{"formula": "IrCuBe₂", "sg": "Fm-3m, No. 225", "xc": "DFT-r2SCAN", "formation energy per atom [eV atom⁻¹]": -0.41}
{"formula": "VBeGe", "sg": "P6₃/mmc, No. 194", "xc": "DFT-r2SCAN", "formation energy per atom [eV atom⁻¹]": -0.18}
{"formula": "half-Heusler MgCuSn", "xc": "DFT-r2SCAN", "formation energy per atom [eV atom⁻¹]": -0.19}
{"formula": "La₂Pd₂CuAl₅", "sg": "Ibam, No. 72", "xc": "DFT-r2SCAN", "formation energy per atom [eV atom⁻¹]": -0.69}
{"formula": "TlBeSiF₇", "sg": "P3m1, No. 156", "xc": "r2SCAN0", "formation energy per atom [eV atom⁻¹]": -3.21}
{"formula": "MnRuCl₆", "sg": "R3, No. 146", "xc": "r2SCAN+rVV10", "formation energy per atom [eV atom⁻¹]": -1.14}
{"formula": "TiCl₃", "sg": "C2/c, No. 15", "xc": "r2SCAN+U+rVV10", "formation energy per atom [eV atom⁻¹]": -1.90, "measured": "TiCl3 (phase not stated): formation enthalpy -172.3 kcal/mol (298 K, reduction equilibria)"}
{"formula": "Tl4SnTe3", "sg": "R-3m", "xc": "r2SCAN+rVV10", "formation energy per atom [eV atom⁻¹]": -0.28}